Calculated properties

Task: estimate the PBEsol on HSE06 geometries result for the Ti-Sc pair (Ti_{Al}–Sc_{Al}) in wurtzite aluminum nitride in P63mc, no. 186 (charge -1, spin 1, about Cs symmetry, nucleus: Al with 4 N at 1.84 to 1.90 Å, 3.18 Å from the atom with the most spin, mean of 2 alike).
Answer: ²⁷Al nuclear quadrupole coupling constant (NQCC) -3.33 MHz and spin density integrated over the atom's Voronoi cell 0.010 electrons

Q: What does DFT-HSE06 give for the H-Ge pair (H_{i}–Ge_{Y}) in cubic yttrium oxide in Ia-3, no. 206 (charge +1, spin 1/2, on the Y site with 6 O at a mean 2.28 Å, about C1 symmetry, nucleus: Ge with 3 O at 1.81 to 1.85 Å, part of the defect and with the most spin) (remark: this charge is never the stable one)?
A: The ⁷³Ge NQCC (eQV_zz/h) is -21.1 MHz, the quadrupolar asymmetry parameter ηQ is 0.83, the spin density integrated over the atom's Voronoi cell is 0.346 electrons, the s-orbital spin population in the atom's PAW sphere is 0.172 electrons, the p-projected spin magnetization within the atom's PAW sphere is 0.148 electrons and the d-orbital spin population in the atom's PAW sphere is 0.010 electrons.

Q: What does optB88-vdW//rev-vdW-DF2 give for SiCl3I* → SiCl3* + I* on the Ni/Si-terminated NiSi(010) surface (lattice parameters b < a < c) (remark: not checked against measurements)?
A: The ΔE of reaction with adsorbates at infinite separation is -1.37 eV.

Q: What does rev-vdW-DF2//r²SCAN+rVV10 give for the reaction WCl4* → WCl3* + Cl* (further dissociation; following WCl5 → WCl4* + Cl*; the grafted W is bonded to four Rh of the surface) on clean Rh(111) (surface supercell of 0.99 nm²) (remark: not checked against measurements; its electronic state is in doubt; other bonds change too; r2SCAN+rVV10's magnetism here may be an artefact)?
A: The reaction energy (negative = exothermic) is -0.04 eV.

Task: estimate the DFT-r2SCAN result for Zn diffusion along the (21-31) twin boundary in hcp Ru (remark: this method missed its lab check).
Answer: activation energy for diffusion along [-12-1-3] (including any defect formation energy) 2.50 eV, activation energy including any defect formation (in the plane, perpendicular to [-12-1-3]) 2.90 eV, activation energy in the easiest direction minus the bulk value -2.21 eV and effective boundary activation energy with segregation, Qgb + E_seg, minus the bulk activation energy (lowest-Q direction) -2.83 eV

Q: What does HSE06 on r²SCAN geometries give for a Ga atom (bonded to 4 O at 1.84 to 1.88 Å) in amorphous In-Ga-Zn oxide (In:Ga:Zn = 1:4:1) (defect-free, quenched sample 4) (remark: such values missed their lab check; a learned potential made the glass)?
A: The ⁷¹Ga quadrupole coupling constant (C_Q) is -16.4 MHz.

Q: What does PBEsol on HSE06 geometries give for the Hf-Fe pair (Hf_{Ga}–Fe_{Ga}) in beta-gallium oxide in C2/m, no. 12 (charge +1, spin 5/2, on the Ga site with 6 O at a mean 2.00 Å and the Ga site with 6 O at a mean 2.00 Å, about C1 symmetry, nucleus: Ga with 4 O at 1.83 to 1.86 Å, 3.29 Å from the atom with the most spin)?
A: The ⁶⁹Ga quadrupole coupling constant is 13.4 MHz and the spin density integrated over the atom's Voronoi cell is 0.010 electrons.

Task: estimate the DFT-HSE06 result for La on Zr's site next to interstitial H in ZrSiO4 in I41/amd (charge -1, spin 1/2, about C1 symmetry, nucleus: La with 8 O at 2.31 to 2.57 Å, part of the defect, 3.74 Å from the atom with the most spin) (remark: this charge is never the stable one).
Answer: spin density integrated over the atom's Voronoi cell 0.002 electrons, d-orbital spin population in the atom's PAW sphere 0.001 electrons and Nf↑ − Nf↓ in the atom's PAW sphere 0.001 electrons

Q: What does PBE0-D3(BJ)/SMD//B3LYP-D4 give for the wet-etch scission of the Si-Si bond of the phosphorus-doped silicon model cluster SiF3-SiH2PH2 by OH⁻ (associative attack at 1 molar etchant, with 3 more water molecules included explicitly) (remark: this method missed its lab check; in ωB97M-V/SMD it lies below a neighboring minimum, so is no barrier from that side)?
A: The Gibbs energy ΔG of transition state 3 (involving 2 hydrogen transfers) at 25 °C referenced to the reactants at infinite separation is -14.3 kJ/mol.

Task: estimate the LAK on r²SCAN geometries result for an O atom (bonded to 2 Ga and 1 Zn; 2.79 Å from the defect) at interstitial H (charge -1; as a hydroxyl; nearest metals Zn at 2.5 Å, Ga at 2.5 Å, Zn at 2.5 Å, Ga at 2.7 Å and Zn at 3.0 Å) in a-In–Ga–Zn–O with cation ratio In:Ga:Zn = 1:3:6 (remark: such values missed their lab check; a learned potential made the glass; metals trap two of the electrons, and in HSE06 such forms are almost never as stable as charge +1; includes a lasting rearrangement of the glass).
Answer: ¹⁷O quadrupolar coupling constant C_Q 3.69 MHz

Task: estimate the PBEsol on r²SCAN geometries result for one impact of a neutral 50 eV Ar atom on pristine Ge(100) in the p(2×2) asymmetric-dimer structure (impact along the surface normal, aimed at 0.1 Å from the centre of the broadest gap between the top-lying atoms, b = 1.88 Å relative to Ge 1.6 Å below the top and b = 0.26 Å relative to Ge 3.0 Å below the top, slab at 0 K, at the peak of the force on the projectile) (remark: not checked against measurements; one trajectory, not a mean).
Answer: E_pot relative to the resting slab plus the isolated projectile 31.71 eV

Task: estimate the rev-vdW-DF2 result for an ordered monolayer of the aminosilane C22H49NSi (O-H* + R-SiMe2(NMe2) → O-SiMe2R* + HNMe2, R = octadecyl) on Si(111), with one OH on each top Si atom (2.61 molecules per nm², 1 per cell) (remark: not checked against measurements).
Answer: reaction energy per molecule relative to the uncoated surface and gas-phase molecules (negative = favorable) -2.08 eV and grafting energy per unit area from the vapour onto the ungrafted surface (negative = favourable) -5.4 eV/nm²